Simulation summary

DFT-r2SCAN predicts that (La, Nb)-codoped t-ZrO2 (P42/nmc) with dopants on 3.12% and 3.12% of cation sites, respectively (no applied stress, one SQS realization with cell contents Zr30LaNbO64) (remark: not checked against measurements) has an ε∞ (mean) of 5.08.
DFT (LDA) gives gadolinium-doped tetragonal HfO2 (space group P42/nmc) with Gd on 12.5% of its cation sites and compensating vacancies on 3.12% of its O sites (lattice-matched to the polar phase's (001) plane under -2% biaxial strain, own minimum-energy orientation, cation disorder from a single Hf28Gd4O62 SQS) (remark: not checked against measurements; the tetragonal cell is distorted, and is tetragonal only on average) an ε∞ (mean) of 5.10.
DFT-r2SCAN predicts that tetragonal (P42/nmc) ZrO2 with Li on 6.25% of the cation sites and compensating vacancies on 4.69% of the O sites (stress-free, one quasi-random Zr30Li2O61 cell) (remark: not checked against measurements; the tetragonal cell is distorted, and is tetragonal only on average) has an ε∞ (mean) of 4.87.
DFT (LDA) predicts that aluminum-doped tetragonal ZrO2 (space group P42/nmc) with Al on 6.25% of its cation sites and compensating vacancies on 1.56% of its O sites (lattice-matched to the polar phase's (111) plane under -2% biaxial strain, own minimum-energy orientation, cation disorder from a single Zr30Al2O63 SQS) (remark: not checked against measurements) has an ε∞ (mean) of 5.41.
DFT-r2SCAN gives gadolinium-doped tetragonal HfO2 (space group P42/nmc) with Gd on 6.25% of its cation sites and compensating vacancies on 1.56% of its O sites (lattice-matched to the polar phase's (001) plane under +1% biaxial strain, own minimum-energy orientation, cation disorder from a single Hf30Gd2O63 SQS) (remark: not checked against measurements; the tetragonal cell is distorted, and is tetragonal only on average) an ε∞ (mean) of 4.46.
r²SCAN+rVV10 gives Sc,F-codoped t-HfO2 (P42/nmc) with 6.25% Sc on the cation sublattice and 3.12% F on the anion sublattice (no applied stress, one SQS realization with cell contents Hf30Sc2O62F2) (remark: not checked against measurements) an ε∞ (mean) of 4.68.
DFT-HSE06 predicts that Gd-Ta co-doped m-HfO2 (P21/c), 6.25 cat% Gd and 6.25 cat% Ta (no applied stress, one SQS realization with cell contents Hf28Gd2Ta2O64) (remark: not checked against measurements) has an ε∞ (mean) of 4.30.
r²SCAN+rVV10 gives yttrium-doped tetragonal HfO2 (space group P42/nmc) with Y on 6.25% of its cation sites and compensating vacancies on 1.56% of its O sites (lattice-matched to the polar phase's (111) plane under -2% biaxial strain, own minimum-energy orientation, cation disorder from a single Hf30Y2O63 SQS) (remark: not checked against measurements; the tetragonal cell is distorted, and is tetragonal only on average) an ε∞ (mean) of 4.64.
DFT-r2SCAN predicts that Sn-doped t-Hf0.5Zr0.5O2 (P42/nmc, 6.25% Sn on cation sites) (lattice-matched to the polar phase's (111) plane under 0% biaxial strain, own minimum-energy orientation, cation disorder from a single Hf15Zr15Sn2O64 SQS) (remark: not checked against measurements) has an ε∞ (mean) of 4.84.
DFT-r2SCAN predicts that (La, Ta)-codoped t-HfO2 (P42/nmc) with dopants on 6.25% and 6.25% of cation sites, respectively (lattice-matched to the polar phase's (001) plane under 0% biaxial strain, own minimum-energy orientation, cation disorder from a single Hf28La2Ta2O64 SQS) (remark: not checked against measurements; the tetragonal cell is distorted, and is tetragonal only on average) has an ε∞ (mean) of 4.71.
r²SCAN+rVV10 gives polar orthorhombic (Pca21) Hf0.5Zr0.5O2 with V on 12.5% of the cation sites and N on 6.25% of the anion sites (stress-free, one quasi-random Hf14Zr14V4O60N4 cell) (remark: not checked against measurements) an ε∞ (mean) of 5.25.
DFT-PBEsol predicts that m-ZrO2 (space group P21/c) with substitutional Sc at 6.25% of cation sites and F at 3.12% of anion sites (no applied stress, one SQS realization with cell contents Zr30Sc2O62F2) (remark: not checked against measurements) has an ε∞ (mean) of 5.20.
DFT-PBEsol gives ZrO2 with the monoclinic P21/c structure, Tb acceptors on 6.25% of the cation sublattice, O-site vacancies (1.56%) providing charge compensation (no applied stress, one SQS realization with cell contents Zr30Tb2O63) (remark: not checked against measurements) an ε∞ (mean) of 5.20.
DFT (LDA) predicts that Hf0.5Zr0.5O2 with the monoclinic P21/c structure, Sb acceptors on 12.5% of the cation sublattice, O-site vacancies (3.12%) providing charge compensation (no applied stress, one SQS realization with cell contents Hf14Zr14Sb4O62) (remark: not checked against measurements) has an ε∞ (mean) of 5.44.
r²SCAN+rVV10 predicts that Hf0.5Zr0.5O2 with the monoclinic P21/c structure, Ga acceptors on 6.25% of the cation sublattice, O-site vacancies (1.56%) providing charge compensation (no applied stress, one SQS realization with cell contents Hf15Zr15Ga2O63) (remark: not checked against measurements) has an ε∞ (mean) of 4.67.
DFT (LDA) gives monoclinic P21/c ZrO2 with Ce replacing 12.5% of the cations, the Ce filling neighbouring cation planes one after another, normal to the polar phase's c axis (relaxed lattice, Zr28Ce4O64 simulation cell) (remark: not checked against measurements) an ε∞ (mean) of 5.58.
DFT-r2SCAN predicts that tetragonal (P42/nmc) Hf0.5Zr0.5O2 (clamped to the polar phase's (001) plane at -1% biaxial strain, in its own lowest orientation, one quasi-random Hf16Zr16O64 cell) (remark: not checked against measurements) has an ε∞ (mean) of 4.91.
DFT-r2SCAN gives the polar Pca2₁ phase of ZrO2 with 25 cat.% Ce (no applied stress, one SQS realization with cell contents Zr24Ce8O64) (remark: not checked against measurements; the polar phase is strongly distorted) an ε∞ (mean) of 5.51.
r²SCAN+rVV10 predicts that holmium-doped tetragonal Hf0.5Zr0.5O2 (space group P42/nmc) with Ho on 6.25% of its cation sites and compensating vacancies on 1.56% of its O sites (no applied stress, one SQS realization with cell contents Hf15Zr15Ho2O63) (remark: not checked against measurements) has an ε∞ (mean) of 4.89.
DFT-PBEsol gives polar orthorhombic (Pca21) ZrO2 with Be on 9.38% of the cation sites and compensating vacancies on 4.69% of the O sites (stress-free, one quasi-random Zr29Be3O61 cell) (remark: not checked against measurements; a more distorted form of the stress-free polar phase is lower) an ε∞ (mean) of 5.20.
DFT (LDA) predicts that polar orthorhombic (Pca21) ZrO2 with Y on 3.12% of the cation sites and Ta on 3.12% of the cation sites (no applied stress, one SQS realization with cell contents Zr30YTaO64) (remark: not checked against measurements) has an ε∞ (mean) of 5.49.
r²SCAN+rVV10 gives tetragonal (P42/nmc) HfO2 with Gd on 6.25% of the cation sites and compensating vacancies on 1.56% of the O sites (stress-free, one quasi-random Hf30Gd2O63 cell) (remark: not checked against measurements; the cell is held, and may deform if free) an ε∞ (mean) of 4.73.
DFT-r2SCAN predicts that tetragonal (P42/nmc) ZrO2 with Y on 6.25% of the cation sites and compensating vacancies on 1.56% of the O sites (clamped to the polar phase's (001) plane at 0% biaxial strain, in its own lowest orientation, one quasi-random Zr30Y2O63 cell) (remark: not checked against measurements) has an ε∞ (mean) of 4.97.
DFT-HSE06 gives Ce:HfO2 (monoclinic P21/c, 12.5% cation substitution, adjacent cation planes ⊥ polar-phase a axis filled in sequence) (relaxed lattice, Hf28Ce4O64 simulation cell) (remark: not checked against measurements) an ε∞ (mean) of 4.40.